Simulation summary

Within DFT-PBE, Pb4P (space group I4/mmm) is found to have an average volume per atom of 29.0 Å³ per atom.